Mn-for-Si substitution at the (211) twin boundary in C11b MoSi2, solute swapped for a Si atom 2.0 Å from the plane of the boundary, one per 0.85 nm² of boundary area; r2SCAN meta-GGA (remark: not checked against measurements); bulk-to-segregation-site energy difference for the solute, substitutional in bulk MoSi2 as reference (negative = exothermic segregation) -0.32 eV